Simulation summary

gaseous Mo(NtBu)Br2 (name: dibromo(tert-butylimido)molybdenum) was studied in ωB97M-V without VV10//ωB97X-D3(BJ) (remark: not checked against measurements), where its static electronic polarizability (αxx + αyy + αzz)/3 equals 22.0 Å^3.

Within ωB97M-V/SMD//B3LYP-D4 with no outer waters, the [Cd(H2O2)(OH)2(H2O)2] species in an aqueous medium (distorted square pyramidal, singlet, ligand bound by 1 OH, protonated at O and coordinated O; ligand, in any protonation state: peroxide) is found to have a Wiberg bond order from Cd to the ligand's OH of 0.04, a smallest Wiberg bond order among the Cd–OH bonds of 0.24, a greatest Wiberg bond index from Cd to a hydroxido ligand of 0.29 and a Wiberg bond order between Cd and coordinated water of 0.07.

The reaction Br* + H* → HBr(g) (recombinative desorption) at the two atoms of one dimer (Ge-Br and Ge-H) on H-terminated Ge(001)-(2×1) except at the reaction site (surface cell area 2.56 nm²) was studied in HSE06-D3(BJ)//r2SCAN+rVV10 (remark: not checked against measurements), where its reaction energy ΔEr to the isolated products equals 2.31 eV, its ΔEr to the adsorbed product state, prior to desorption equals 1.91 eV and its energy required to desorb the gaseous product equals 0.40 eV.

The reaction C4H10O3P* → C4H9* + HO3P* at a full inhibitor layer of butylphosphonic acid (bound by BuPO3H2 → PC4H10O3* + H*; 3.8 per nm²) on bare C54-TiSi2(001) (1.57 nm² cell) was studied in RPBE//r2SCAN+rVV10 (remark: r2SCAN+rVV10 missed its lab check on layers' densities and losses; the slab has a lower form), where its reaction barrier equals 3.13 eV.

A surface Si atom (bonded to 4 Ni and Si, and to S of the adsorbate; 0.1 Å above the adsorbate-free surface's top heavy atom) beside reacted H2S (split into SH (on Si) and H (on Si)) on bare NiSi(010), in the setting Pnma, whose b is the shortest axis (coverage 0.89 per nm²) was studied in r2SCAN on r2SCAN+rVV10 geometries (remark: the thin slab distorts; the surface is metastable, as it has a lower form; other products may be lower), where its atoms-in-molecules (AIM) charge on Si in the ground state equals 0.84 e and its Bader atomic charge q(Si) in the core-hole final state, hole charge counted equals -0.08 e.

Within transition-state theory on optB88-vdW//r2SCAN+rVV10, tricarbonyl(2,3-dimethylbutadiene)ruthenium adsorbed on a full inhibitor layer of butanethiol (bound by BuSH → C4H9S* + ½ H2; 5.7 per nm²) on bare ruthenium(0001) (supercell area 1.57 nm², p_gas = 10 Pa) (remark: not checked against measurements; with estimated vibrations) is found to have a log10 of the equilibrium site occupancy (fraction of sites) by the intact molecule at 250 °C, neglecting reactions of -9.3.

SnH3Cl⁻(g) → SnH3⁻(g) + Cl(g) was studied in ωB97M-V//ωB97X-D3(BJ) (remark: not checked against measurements), where its dissociation energy at 0 K equals 2.65 eV.

Within r²SCAN, ZnO (P63mc) with Sc on 2.78% of the Zn sites (1.2×10²¹ cm⁻³) (periodic array of neutral dopants, at the undoped r2SCAN lattice, no spin-orbit coupling) (remark: not checked against measurements) is found to have a height of the Fermi level above the conduction band bottom for rigid-band doping of the pure crystal to the same free-electron density of 1.216 eV and a N(EF) of the undoped host with rigid bands filled to the same electron concentration of 2e+21 per eV per cm³.

A Pt dopant on a Sn site in rutile SnO2 (space group P42/mnm) (neutral defects, 1 × 10²⁰ cm⁻³, directionally averaged) was studied in HSE06 (partly with r2SCAN force constants) + T-matrix and Boltzmann transport (remark: the same calculation in r2SCAN missed its lab check), where its 300 K lattice thermal conductivity with phonon MFPs boundary-limited to 20 nm equals 11.5 W/(m·K), its 300 K lattice thermal conductivity with phonon MFPs boundary-limited to 100 nm equals 21.7 W/(m·K) and its 300 K lattice thermal conductivity with phonon MFPs boundary-limited to 1000 nm equals 34.0 W/(m·K).

An O atom (bonded to 2 In, 1 Ga and 1 Zn at 1.87 to 2.33 Å) in amorphous In-Ga-Zn oxide (In:Ga:Zn = 2:2:1) (defect-free, quenched sample 4) was studied in LAK on r2SCAN geometries (remark: such values missed their lab check; a learned potential made the glass), where its nuclear quadrupole coupling constant C_Q of ¹⁷O equals -2.44 MHz.

the gas-phase dissociation CoS2 → CoS + S was studied in PBE0-D3(BJ)//ωB97X-D3(BJ) (remark: not checked against measurements; a ground state's spin is unsure), where its bond dissociation energy at 0 K equals 2.71 eV.

One NO molecule in amorphous SiOCN with 11 at.% H (Si40O40N18C10H14 model) (lowest-energy interstitial site of one cell, centre 3 Å from the nearest pristine host atom, shortest contact with the host O···H 2.45 Å, static configuration) was studied in r2SCAN+rVV10 (remark: the glass is a bond-switching model; the search can miss sites where the gas takes an electron or reacts), where its ω_harm of the guest (highest mode, fixed host) equals 1960 cm⁻¹, its harmonic vibrational frequency of the guest's 2nd highest mode with the glass atoms frozen equals 130 cm⁻¹, its 3rd highest harmonic frequency from the guest-only partial Hessian equals 90 cm⁻¹, its 4th highest harmonic frequency of the guest (host atoms fixed) equals 80 cm⁻¹, its 5th highest harmonic frequency of the guest (host atoms fixed) equals 60 cm⁻¹ and its 6th highest harmonic frequency of the guest (host atoms fixed) equals 40 cm⁻¹.

the intermediate in the aqueous cleavage of the Si-Si bond of SiH(OH)2-SiH3 (a cluster model of silicon) by water (3 further explicit waters, in pure water, direct path with no adduct; at this point: with the bond broken and a new group on the center) was studied in ωB97M-V/SMD//B3LYP-D4, where its IAO atomic charge at the Si centre equals 1.69 e and its IAO atomic charge on the departing Si atom equals -0.26 e.

oxidation by aqueous peracetic acid (PAA) of the Ge–Ge bond in germanium modeled as a GeF3–GeH3 cluster (extra explicit H2O: 3, etchant: 1 mol/L, reaction type: multistep oxidation) was studied in LC-ωPBE-D3(BJ)/SMD//B3LYP-D4 (remark: this method missed its lab check; B3LYP-D4 and ωB97M-V disagree, so the saddle may be misplaced; ωB97M-V's barriers for Ge and SiGe are far above those from measured etch rates), where its effective activation Gibbs energy at 25 °C (maximum rise above the lowest preceding minimum, reactants included) equals 113.9 kJ/mol and its log10 of the per-bond transition state theory rate in s⁻¹ at 25 °C in 1 M etchant equals -7.2.

Within DFT-LDA, ZrO2:Dy (Pca2₁, 6.25% cation-site substitution, 1.56% of O sites vacant for charge balance) (0 GPa, Zr30Dy2O63 quasirandom supercell, single configuration) (remark: not checked against measurements) is found to have a B_VRH of 220 GPa and a shear modulus (Voigt–Reuss–Hill average) of 100 GPa.

Within CCSD(T)//ωB97X-D3(BJ), the gas-phase dissociation SnH2(NMe3) → SnH(NMe3) + H (remark: not checked against measurements) is found to have a bond dissociation energy at 0 K of 2.78 eV.

Within harmonic transition-state theory on r2SCAN+rVV10//rev-vdW-DF2, Al(CH3CH(CH2)CH3)3I* decomposition to Al(CH3CH(CH2)CH3)3* + I* on the Al termination of Al3Ti(110) (remark: the same calculation in rev-vdW-DF2 missed its lab check on barriers; no saddle was found on the path) is found to have a log10(kf/s⁻¹) at 200 °C of 11.1, a log10(kf/s⁻¹) at 300 °C of 11.7, a log10(kf/s⁻¹) at 400 °C of 12.1 and a common logarithm of the rate constant of the back reaction in s⁻¹ per site, at 300 °C and unit coverages of 10.7.

Within rev-vdW-DF2, the Si_Al defect 2.1 Å beneath the Al/Ru-terminated (110) surface of RuAl is found to have a vertical position of Si above the clean surface's outermost atoms of -2.16 Å, a Si displacement from the ideal lattice site of 0.04 Å, a Si–Ru nearest-neighbour distance of 2.50 Å, a Si–Al nearest-neighbour distance of 2.99 Å, a net Bader charge of Si of 0.69 e and a largest shift in a host atom's position of 0.12 Å.

the gas-phase reaction Sc(nPr)3 → Sc(nPr)2 + nPr was studied in r2SCAN-D4//PBE0-D3(BJ) (remark: not checked against measurements), where its bond dissociation enthalpy, ΔH_298 equals 274.0 kJ/mol.

Within r2SCAN+rVV10, the reaction O-H* + Ru(EtCp)2 → O-Ru(EtCp)* + EtCpH (Ru(EtCp)2 = bis(ethylcyclopentadienyl)ruthenium) on a-HfO2 slab with 6.7 surface OH per nm² (1.19 nm² surface unit cell) (remark: one patch of a glass that a learned potential made) is found to have a H–C separation at the saddle point for the bond that forms of 1.14 Å, a Ru–O separation at the saddle point for the bond that forms of 2.99 Å, an O–H separation at the saddle point for the bond that breaks of 1.80 Å, a Ru-C interatomic distance at the TS geometry (min. of 5 bonds broken in the reaction) of 2.16 Å, a longest ruthenium–carbon distance in the transition state among the 5 such bonds broken in the reaction of 2.43 Å and a lower bound on the magnitude of the imaginary vibrational frequency at the transition state of 250 cm⁻¹.

P on O's site in InGaZnO4 (space group P2/m) (Ga and Zn ordered in rows, charge +2, spin 1/2, on the O site with 2 Ga and 2 Zn at a mean 2.03 Å, about C1 symmetry, nucleus: In with 6 O at 2.06 to 2.38 Å, 3.06 Å from the atom with the most spin) was studied in HSE (remark: this charge is never the stable one), where its NQCC of ¹¹⁵In equals 211 MHz, its quadrupolar asymmetry parameter ηQ equals 0.86, its integrated spin magnetization in the atom's Voronoi volume equals 0.006 electrons, its site-projected net spin of s character (PAW sphere) equals 0.003 electrons, its spin-up minus spin-down p occupation in the atom's PAW sphere equals 0.003 electrons and its atomic d spin population ρd (PAW sphere) equals 0.003 electrons.

O interstitial in amorphous Ga2O3 (Fermi level at the CBM, chemical potential set by ½O2, site forming a peroxide-type O–O dimer in the 0 charge state, with Ga neighbors at 1.95 and 2.01 Å from one atom and 2.02 and 2.13 Å from the other) was studied in HISS (remark: a learned potential made the glass; not checked against measurements, and a related check on crystals missed; a single hole may be bound too weakly; one site in one model), where its charged-state formation energy (q = -1) equals -0.07 eV.

aqueous-phase H3O⁺-mediated hydrolysis of the Si–O linkage in phosphosilicate glass modeled as the Si(OH)3-OPO(OH)2 cluster (associative attack at 1 molar etchant, with 3 more water molecules included explicitly) was studied in ωB97M-V/SMD//B3LYP-D4 (remark: this method missed its lab check; probably too high, as the hydronium must stay beside the bond), where its effective activation Gibbs energy at 25 °C (maximum rise above the lowest preceding minimum, reactants included) equals 59.1 kJ/mol, its log10 of the per-bond transition state theory rate in s⁻¹ at 25 °C in 1 M etchant equals 2.4 and its Eyring log(k2/M⁻¹ s⁻¹) per bond at 25 °C and infinite dilution equals 2.4.

Within ωB97M-V/SMD//B3LYP-D4, the aqueous cleavage of the Si-N bond of Si(NH2)3-NHSiH3 (a cluster model of silicon nitride) by H2O2 (keeping its O-O bond) (associative attack at 1 molar etchant, with 3 more water molecules included explicitly) (remark: this method missed its lab check) is found to have an electronic energy ΔE of the product complex referenced to the free reactants of -99.5 kJ/mol.

Within r2SCAN on r2SCAN+rVV10 geometries, an S atom (bonded to 2 Ni and 2 Al of the surface) of adsorbed atomic S on clean (110) surface of NiAl (adsorbed at a surface density of 1.08 × 10¹⁴ per cm²) is found to have an atoms-in-molecules (AIM) charge on S in the ground state of -1.11 e, a Bader atomic charge q(S) in the core-hole final state, hole charge counted of -0.81 e and an extra electrons in the adsorbate's Bader volumes with the core hole relative to the ground state (overestimate of charge transfer) of 0.70.

Within harmonic transition-state theory on rev-vdW-DF2, the reaction SiHOC(CH3)(CHC(CH3)(O))* → acac* + SiH* on Ir(211) (acac: acetylacetonate) (remark: this method missed its lab check on barriers) is found to have a log10(kf/s⁻¹) at 200 °C of 8.0, a log10(kf/s⁻¹) at 300 °C of 8.9, a log10(kf/s⁻¹) at 400 °C of 9.6 and a common logarithm of the rate constant of the back reaction in s⁻¹ per site, at 300 °C and unit coverages of 3.3.

Within HSE06 on r2SCAN+rVV10 geometries, antipolar o-HfO2 (Pbca) with 3.12% Ba cation substitution compensated by 1.56% vacancies on the O sublattice (on a (111) polar-phase template at +3% epitaxial strain, in its own energetically favored orientation, one Hf31BaO63 quasirandom configuration) (remark: not checked against measurements) is found to have a highest occupied energy level vs. that of the ferroelectric Pca2_1 film, aligned on the anions of -0.01 eV and a conduction-band-minimum shift from the polar Pca21 film's value, anion-aligned of 0.10 eV.

Within rev-vdW-DF2//r2SCAN+rVV10, an inhibitor layer of iodoethane (bound by EtI + H* → C2H5* + HI) on amorphous Si3N4 with 4.3 NH2 and 4.3 NH per nm² (1.16 nm² cell) (remark: r2SCAN+rVV10 missed its lab check on layers' densities and losses; one patch of a glass that a learned potential made; the full layer is unfavourable at 200 °C and 100 Pa; the slab has a lower form; this layer may not form) is found to have an areal density at saturation (limit: no sites left, or further molecules bound more than 0.5 eV less strongly than the first) of 5.2 molecules per nm².

dissociative electron ionisation of an isolated AlF2Br molecule giving neutral AlFBr, F⁺ and 2 outgoing electrons was studied in B2GP-PLYP-D3(BJ)//ωB97X-D3(BJ) (remark: not checked against measurements), where its thermochemical reaction threshold ΔE(0 K) equals 23.90 eV.

wurtzite AlN alloyed with B at 8.33% of cation sites, where B-containing and B-free basal cation planes alternate (unstrained Al44B4N48 supercell) was studied in DFT-LDA (remark: not checked against measurements), where its unit-cell edge length a equals 3.047 Å and its lattice constant c equals 4.874 Å.

the calcium platinum antimonide CaPtSb (space group Pnma) (after r2SCAN structural relaxation, unit cell with b < a < c) was studied in LAK, where its ballistic conductance per unit area across the (111) plane equals 0.437 ×10¹⁵ S/m².

wurtzite AlN with Sr on 8.33% of the cation sites and Ge on 8.33% of the cation sites (stress-free, one quasi-random Al40Sr4Ge4N48 cell) was studied in r2SCAN+rVV10, where its effective coordination of N atoms equals 3.7 and its d_mean(N), bond length equals 1.901 Å.